Simulation summary

Compound; Space group; Method; Onset of strong absorption (10 per μm) [eV]; Reflectance at 589 nm [%]; Refractive index at 589 nm; Refractive index at 193 nm; Extinction coefficient at 193 nm
YLuN2; P-3m1; r2SCAN; 1.253; 25.87; 2.821; 2.449; 1.070